YZr₂P₃ [Immm] by r2SCAN => shortest Zr–P bond length 2.67 Å, shortest Y–P bond length 2.70 Å
CH₆BeBr₃P [Pc] by r²SCAN+rVV10 => hull distance 0.0 meV/atom, cohesion energy 3.29 eV/atom, density 2.62 g/cm^3
Mg₃NiRu₂Sn₃ [P-62m] by r2SCAN => average Mg Bader charge 1.57 e, average Ni Bader charge -1.69 e, average Ru Bader charge -1.18 e, average Sn Bader charge -0.22 e
Cu(NH3)2CO3 [P21/c] by HSE06 => maximum absolute local magnetic moment on Cu (atomic-sphere integration) 0.71 μ_B
Sc₂CuZn [Fm-3m] by r2SCAN => Re(ε) at 633 nm 0.32, imaginary part of the relative permittivity at 633 nm 11
LaYIn [P6₃/mmc] by r2SCAN => net spin moment 0.3 μB/atom
(NO2)BiF6 [Cmmm] by r²SCAN+rVV10 => hole effective mass along [001] 3.3 m0, effective hole mass parallel to a 7.0 m0, effective mass of holes in the b direction 20 m0
Ti₁₃Rh₈Al₉ [R3m] by r2SCAN => 3d orbital population per Ti atom (occupied states) 2.9, occupied Ti 3d band centre relative to E_F -1.94 eV, 4d orbital population per Rh atom (occupied states) 8.3, occupied Rh 4d band centre relative to E_F -3.57 eV, 3p orbital population per Al atom (occupied states) 2.4, occupied Al 3p band centre relative to E_F -3.14 eV
ZnO [P42/mnm] by r2SCAN => hull distance 33 meV/atom, cohesion energy 3.76 eV/atom, density 5.47 g/cm^3 [expt.: ZnO (P63mc): density = 5.606 g/cm³ (bulk); ZnO (hexagonal, P63mc): cohesive energy = 724 kJ/mol (atomization energy at 0 K)]
Mg₃Si₂As₄ [C2/c] by r²SCAN shifted to the HSE06 gap => calculated blueshift of the absorption onset from the bandgap 0.60 eV, optical absorption edge at 10 μm⁻¹ (direct transitions only) 2.19 eV, direct contribution to the absorption coefficient at 589 nm 8.0 per μm, ideal solar cell efficiency η (thickness L = 0.5 μm, direct absorption) 18.7 %
C₁₅H₁₃Br₂MnN₃ [P-1] by r²SCAN+rVV10 => electron effective mass for density of states calculations 8.6 m0, effective density of states in the conduction band at room temperature 6.3e+20 per cm³, energy offset of the next same-spin conduction band 0.07 eV, valence-band density-of-states effective mass 14 m0, effective density of states at the valence band edge at room temperature 1.4e+21 per cm³, valence-band separation E_v1 − E_v2 within the VBM spin channel 0.13 eV
Ag5GaTe6 [C2/m] by HSE06 => calculated band-gap energy (incl. SOC) 0.00 eV